First-principles data

wurtzite AlN with Hf on 6.25% of the cation sites and compensating vacancies on 2.08% of the cation sites, (0001) film at 0% biaxial strain, one quasi-random Al44Hf3N48 cell by PBEsol (remark: not checked against measurements) → open-circuit longitudinal sound velocity along the c axis 9.27 km/s
gaseous AlMeCl, name: chloro(methyl)aluminium by ωB97X-D3(BJ) → zero-point energy correction 0.996 eV, minimum harmonic frequency ω_min 71 cm-1, highest harmonic vibrational frequency 3157 cm-1
gas-phase reaction Hf(NiPr2)(OMe)3 → Hf(NHiPr)(OMe)3 + propene by r2SCAN-D4//PBE0-D3(BJ) (remark: not checked against measurements) → enthalpy of reaction at 298 K 69.0 kJ/mol
antiparallel bilayer of BN in Ab Cb stacking, stacking notation starts at the bottom, capitals mark anions by HSE06 on r2SCAN+rVV10 geometries (remark: not checked against measurements) → VBM relative to the vacuum level above (at 0.98 of the way from Γ to K) -6.597 eV, layer-projected weight of the valence band maximum (VBM) on layer 1 from the bottom 50 %, layer-projected weight of the valence band maximum (VBM) on layer 2 from the bottom 50 %, conduction band minimum at K relative to the top vacuum level -1.102 eV, layer 1 contribution to the CBM (layers counted from the bottom) 50 %, layer 2 contribution to the CBM (layers counted from the bottom) 50 %